Simulation summary

PBEsol run on AcCuOSe in P4/nmm finished: atomic volume = 18.7 A^3/atom
r²SCAN run on BeHg2Te3 in Cmc21 finished: atomic volume = 30.4 A^3/atom